DFT results

* V4PdS8 in I-4m2, No. 119, neutral Vac_S defect (4-fold site), 26-atom supercell, referenced to the pure elements: HSE06 (remark: doubtful: it includes the strain energy of another functional's geometry) formation energy -3.8 eV
* YLuSc2O6 in R3, neutral Y interstitial, 40-atom cell, from the pure elements: PET-MAD-S 1.6 (machine-learned potential) formation energy 5.1 eV
* Cu3Si in C2/m, neutral C interstitial, 32-atom cell, Cu-rich: r2SCAN (remark: doubtful) formation energy 2.8 eV
* MgSc3Fe8 in R3m, No. 160, neutral V_Sc defect (next to 12 Fe and 4 Sc), 36-atom supercell, referenced to the pure elements: r2SCAN+rVV10 (remark: doubtful: it includes the strain energy of another functional's geometry) formation energy 4.0 eV
* Ca2RhIr3Sn4 in P-4m2, No. 115, neutral V_Sn defect (site 1 of 3), 30-atom supercell, referenced to the pure elements: r2SCAN+SOC (remark: doubtful: it includes the strain energy of another functional's geometry) formation energy 2.5 eV
* In5GaAs2Sb4 in P1, No. 1, neutral As_Sb defect (site 4 of 4), 36-atom supercell, referenced to the pure elements: r2SCAN+SOC (remark: doubtful: it includes the strain energy of another functional's geometry) formation energy -0.2 eV
* In2Ga2Se5Te in P1, No. 1, neutral In_i defect, 30-atom supercell, referenced to the pure elements: HSE06+D3(BJ) (remark: doubtful: it includes the strain energy of another functional's geometry) formation energy 0.8 eV
* Ag14InSn in P4/mmm, No. 123, neutral V_Ag defect (site 1 of 5), 32-atom supercell, referenced to the pure elements: HSE06 (remark: doubtful: it includes the strain energy of another functional's geometry) formation energy 0.8 eV
* MgZn7S8 in P3m1, No. 156, neutral Mg_Zn defect (site 1 of 3), 32-atom supercell, referenced to the pure elements: PBEsol formation energy -1.1 eV
* HfZrMoN3 in P63mc, neutral N vacancy (next to 3 Hf and 3 Zr), 48-atom cell, from the pure elements: PBEsol formation energy 3.8 eV
* Sr3VN3 in Cmcm, neutral N vacancy (site 1 of 2), 28-atom cell, from the pure elements: HSE06 formation energy 3.6 eV
* RhNi3Se8 in P-3m1, No. 164, neutral Ni_i defect, 36-atom supercell, referenced to the pure elements: rVV10 formation energy 0.0 eV